Computed values

## K2ThP2 (P-3m1), temperature: 300
Boltzmann equation in PET-MAD, on a structure that the potential relaxed and DFT didn't results
coherence (tunnelling) conductivity normalised to total κL at 300 K (BTE, MLIP force constants): 2 %
four-phonon scattering fraction for heat-carrying phonons at 300 K (BTE, MLIP): 18 %
phonon MFP at 50% of cumulative κL at 300 K from the Boltzmann transport equation with an MLIP: 40.6 nm

## Cu1 Ni3 O4 (No. 139)
r2SCAN+U results
formation energy: -1.1 eV atom⁻¹

## Al1 Ir1 Si1 (No. 216)
PBEsol results
atomic volume: 16 Å³ per atom

## P2 S1 Y2 Zn1 (No. 160), temperature: 300
Boltzmann equation in PET-MAD, on a structure that the potential relaxed and DFT didn't results
average phonon thermal conductivity at 300 K from Boltzmann transport with an ML potential: 7.93 W m⁻¹ K⁻¹
largest eigenvalue of the κl tensor at 300 K (MLIP + BTE): 8.82 W m⁻¹ K⁻¹
κL along the lowest-κ direction at 300 K (MLIP, BTE): 6.14 W m⁻¹ K⁻¹
κL anisotropy (max/min) at 300 K from the phonon BTE with an ML potential: 1.44
direction-averaged LTC in the isotopically pure limit at 300 K (MLP-based phonon BTE): 8.02 W m⁻¹ K⁻¹
avg. phonon linewidth/frequency (300 K, BTE, ML potential): 1.3 %